| Compound | Space group | Method | Atomic volume [Å3/atom] |
|---|---|---|---|
| CaIn3 | P63/mmc | r2SCAN+rVV10 | 25.4 |